First-principles data

[r²SCAN] Nd2CdGe2 (P4/mbm, No. 127): bulk modulus = 74 GPa
[r²SCAN+rVV10] MnCrS4 (C2/m, No. 12): bulk modulus = 50 GPa
[r²SCAN] MgCdO2 (R3m): bulk modulus = 111 GPa
[r²SCAN] Pd2InO4 (I41/a, No. 88): bulk modulus = 165 GPa
[r²SCAN] YPt2ZnGa (I-4m2, No. 119): bulk modulus = 132 GPa
[r²SCAN] YP3O9 (yttrium metaphosphate) (C2221, No. 20): bulk modulus = 82 GPa
[r²SCAN+rVV10] CrP2S7 (C2): bulk modulus = 21 GPa
[r²SCAN] half-Heusler HfIrBi (F-43m, No. 216): bulk modulus = 151 GPa
[r²SCAN] RbSbBrF3 (P-1, No. 2): bulk modulus = 17 GPa
[r²SCAN] Ba2Pd5Au5 (Pmmm, No. 47): bulk modulus = 105 GPa
[r²SCAN] Hg3AsS4Br (P63mc, No. 186): bulk modulus = 26 GPa
[r²SCAN+rVV10] C4H14Br4N2Sn (P21/c): bulk modulus = 12 GPa
[r²SCAN] Ni2RuZnN (P4/mmm, No. 123): bulk modulus = 232 GPa
[r²SCAN] Mg5Zn (Cm, No. 8): bulk modulus = 43 GPa
[r²SCAN] Sc5Ni4Ir (P4/mmm): bulk modulus = 127 GPa
[r²SCAN] CaMg2Au2Al2 (R-3m): bulk modulus = 64 GPa
[r²SCAN] Ti4Mo (I4/m): bulk modulus = 121 GPa
[r²SCAN] SrScZn17 (R3m, No. 160): bulk modulus = 86 GPa
[r²SCAN+rVV10] Sr5Se7 (P-1, No. 2): bulk modulus = 38 GPa
[r²SCAN] LaYPd2 (Amm2, No. 38): bulk modulus = 79 GPa
[r²SCAN] ZrOsP (Pnma): bulk modulus = 241 GPa
[r²SCAN] TmRuGa3 (Pm-3m): bulk modulus = 126 GPa
[r²SCAN] CuMg2TeO6 (P1): bulk modulus = 141 GPa
[r²SCAN] ScZrN2 (P4/mmm, No. 123): bulk modulus = 242 GPa